DFT results

crystal & space group & system & method & remark & N↑ − N↓ in the atom's Voronoi cell [electrons] \\
\hline
monoclinic HfO2 & P21/c & Ca on Hf's site next to W on Hf's site, charge -2, spin 1, about C1 symmetry, nucleus: Hf with 7 O at 2.05 to 2.23 Å, 3.41 Å from the atom with the most spin & PBEsol on HSE06 geometries & - & 0.008 \\
4H-carborundum & P6$_{3}$mc, no. 186 & $\mathrm{Ti_{Si}}$-$\mathrm{Cl_{C}}$ associate, 4H polytype, charge +1, spin 1, on the quasi-cubic site of C and the quasi-cubic site of Si, about Cs symmetry, nucleus: Si with 3 C at 1.83 to 1.84 Å and 2 Si at 2.61 to 2.62 Å, 4.14 Å from the atom with the most spin & DD-PBE0 on HSE06 geometries & the ground state is unsure & 0.344 \\